Calculated properties

Task: estimate the r²SCAN result for La$_2$ZnO$_2$ (space group I4/mmm).
Answer: formation energy from the elements -2.49 eV per atom

Task: estimate the r²SCAN result for ordered Cd$_{0.8}$Zn$_{0.2}$O (space group R$\bar{3}$m) (carriers: electrons, per-atom: 0.1).
Answer: T$_c$ at 0.1 e/atom electron doping (r2SCAN) 0.5 K, T$_c$ (anisotropic, r2SCAN, 0.1 e⁻/atom doping) 0.5 K, EPC constant λ at an n-type doping level of 0.1 electrons/atom (r2SCAN) 0.35 and ω$_{log}$ (r2SCAN, electron doping of 0.1 e/atom) 30.4 meV

Q: What does HSE06 give for Sm2Si2O7 (space group P21/c) (remark: 4f levels left out)?
A: The calculated band gap E$_g$ is 6.50 eV.

Q: What does r²SCAN give for the (113) surface of Pd$_6$Ag$_3$Ge (space group P2$_1$/m)?
A: The E$_{surf}$ is 1.25 J/m2.

Q: What does DD-RSH-CAM with spin-orbit coupling give for NaCl-type calcium telluride?
A: The calculated E$_g$^dir − E$_g$ (DD-RSH-CAM) is 1.30 eV.

Task: estimate the Boltzmann equation in the hybrid HSE06 result for NaCaTiTaO6 (space group P21) (temperature: 300).
Answer: orientation-averaged phonon thermal conductivity at 300 K calculated with the HSE06 hybrid functional 3.32 W/m·K, lattice contribution to the thermal conductivity at 300 K, minimized over direction (Boltzmann equation, HSE06 hybrid functional) 3.23 W/m·K, κ$_L$ anisotropy (max/min) at 300 K from the HSE06 phonon BTE 1.06, mean ratio of phonon linewidth to phonon frequency at 300 K from the Boltzmann equation with HSE06 force constants 3.10 % and κ$_C$/(κ$_P$ + κ$_C$) at 300 K (phonon BTE, HSE06) 23.38 %

Q: What does r²SCAN give for GdIrIn (space group P$\bar{6}$2m)?
A: The average volume per atom is 21.6 Å3/atom.

Task: estimate the r²SCAN result for TaFeB$_3$ (space group Cmcm).
Answer: shear modulus 212 GPa and Young's modulus E 504 GPa

Q: What does DD-r2SCANH with spin-orbit coupling give for Li$_2$In$_2$SiS$_6$ (space group Cc)?
A: The E$_g$^dir − E$_g$ (DD-r2SCANH) is 0.00 eV.

Task: estimate the Boltzmann equation in r2SCAN+U result for LiMn$_2$O(PO$_4$)$_2$ (space group Pnma).
Answer: coherence fraction κ$_C$/κ$_L$ at 300 K (r2SCAN+U, BTE) 28.46 % and mean relative phonon linewidth at 300 K (r2SCAN+U) 5.2 %

Task: estimate the r²SCAN result for PtS (space group P42/mmc).
Answer: shear modulus 36 GPa and Young's modulus E 99 GPa

Q: What does r²SCAN give for Rb$_2$TiTeO$_6$ (space group R3) (temperature: 300, carriers: holes, doping: 19)?
A: The hole drift mobility along the second-best axis at T = 300 K from AMSET is 0.0 cm² V⁻¹ s⁻¹, the relative contribution of polar optical phonons to hole scattering in the pure crystal at 300 K is 71 %, the Fröhlich scattering rate for holes in the pristine material at 300 K is 217.7 per ps, the hole drift mobility μ computed using AMSET at a carrier density of 10¹⁹ cm⁻³ and 300 K is 0.0 cm² V⁻¹ s⁻¹, the hole conductivity σ$_p$ from AMSET (10¹⁹ holes/cm³, 300 K) is 1 S/cm and the peak thermoelectric power factor (PF) for holes along the most favorable axis calculated with AMSET at 300 K is 3.2 μW/(cm K²).

Task: estimate the r²SCAN result for Mg5Al2Te8 (space group I-4m2).
Answer: 58.4 nm reflectivity calculated with time-dependent DFT 1.73 %, 30.4 nm reflectivity calculated with time-dependent DFT 0.01 %, attenuation length at a wavelength of 58.4 nm from time-dependent DFT 65.7 nm and attenuation length at a wavelength of 30.4 nm from time-dependent DFT 139.3 nm

Task: estimate the r2SCAN, from the Fermi surface result for Lu$_5$Se$_4$ (space group R$\bar{3}$m).
Answer: average plasma frequency 3.08 eV

Q: What does Boltzmann equation in r2SCAN+rVV10 give for ZrSnSe4 (space group P-3m1) (temperature: 300)?
A: The average κ$_{lat}$ (r2SCAN+vdW, 300 K) is 7.1 W/m·K, the worst-direction phonon thermal conductivity k$_{ph}$ at 300 K (Boltzmann transport, r2SCAN) is 1.29 W/m·K, the ratio of largest to smallest principal lattice thermal conductivity at 300 K from the phonon Boltzmann equation at the r²SCAN level is 7.72, the r2SCAN BTE mode-averaged phonon linewidth normalized by frequency at 300 K is 1.73 % and the Wigner coherence term as a fraction of the total lattice thermal conductivity at 300 K (r2SCAN, Boltzmann transport) is 1.62 %.

Task: estimate the derived from displacements and Berry phases for the dielectric response (r2SCAN) result for La$_3$FeO$_6$ (space group Cmc2$_1$).
Answer: mean polar phonon frequency 197 cm^-1

Q: What does HSE06 give for AgIn$_3$Sb$_2$Se$_2$ (space group P$\bar{4}$m2)?
A: The calculated smallest valence-to-conduction band separation at the same k-point is 0.21 eV and the calculated SOC-corrected band gap is 0.00 eV.

Q: What does HSE06 give for Ag$_2$MgGeSe$_4$ (space group I$\bar{4}$)?
A: The calculated smallest valence-to-conduction band separation at the same k-point is 1.56 eV.

Q: What does AMSET without the carriers' screening of phonons (r2SCAN's bands fitted to HSE06's, with spin-orbit coupling) give for Mg$_2$ZnSeS$_2$ (space group Cmc2$_1$)?
A: The μ$_h$ (AMSET, 900 K) is 1 cm² V⁻¹ s⁻¹, the maximum p-type power factor at 900 K from AMSET is 4.7 μW/(cm K²), the AMSET-predicted Seebeck coefficient α at n$_h$ = 10¹⁹ cm⁻³ and T = 900 K is 545 μV/K, the ZT_max (p-type, T = 900 K, κ$_{ph}$ assumed) is 0.35, the hole drift mobility along the second-best axis at T = 900 K from AMSET is 1 cm² V⁻¹ s⁻¹ and the Fröhlich scattering rate for holes in the pristine material at 900 K is 469.9 per ps.

Q: What does r²SCAN give for CaSc$_2$Se$_4$ (space group Fd$\bar{3}$m)?
A: The calculated band gap E$_g$ is 1.99 eV.

Task: estimate the GGA-PBEsol result for YRuGa$_2$ (space group Pnma).
Answer: frequency of the lowest-lying optic mode at the zone centre 68 cm^-1, highest Γ-point phonon frequency without LO–TO splitting 277 cm^-1 and in-phase vibration frequency of Y and its periodic replicas 134.5 cm^-1

Q: What does a photodiode's simulation (drift-diffusion, with HSE06's gap and AMSET on r2SCAN's bands) give for Pb3WO6 (space group C2/c)?
A: The bandwidth × quantum efficiency is 0.00 GHz.

Q: What does AMSET (on r2SCAN's bands) give for AlF3 (space group Pm-3m)?
A: The photodiode electron mobility μ$_n$ is 51.7 cm² V⁻¹ s⁻¹ and the hole mobility in the photodiode is 5.1 cm² V⁻¹ s⁻¹.

Q: What does r²SCAN give for BaAuO$_2$ (space group C2/m)?
A: The B$_0$ is 82 GPa.

Task: estimate the r²SCAN result for the (310) surface of W$_2$AlB$_2$ (space group P4/mbm).
Answer: E$_{surf}$ 2.87 J/m2

Task: estimate the r²SCAN result for the (111) surface of Ca$_5$Cu$_2$ (space group C2/c).
Answer: E$_{surf}$ 0.62 J/m2

Task: estimate the GGA-PBEsol result for the (111) surface of Zr$_3$SnO$_8$ (space group P$\bar{4}$3m).
Answer: E$_{surf}$ 1.20 J/m2

Task: estimate the r²SCAN result for Co$_5$Al$_3$ (space group Cmmm).
Answer: average volume per atom 11.4 Å3/atom

Q: What does r²SCAN give for Zr$_2$Ir (space group I4/mcm)?
A: The shear modulus is 35 GPa and the Young's modulus E is 96 GPa.

Task: estimate the r²SCAN result for the (110) surface of ordered Ba$_{0.5}$Sr$_{0.5}$ZrO$_3$ (space group Cmmm).
Answer: E$_{surf}$ 1.29 J/m2

Q: What does r2SCAN+rVV10 give for the (11$\bar{2}$0) surface of CdInPS (space group R3m)?
A: The E$_{surf}$ is 0.71 J/m2.

Q: What does r2SCAN+rVV10 give for Ag$_2$CdSnTe$_4$ (space group I$\bar{4}$)?
A: The formation energy from the elements is -0.23 eV per atom.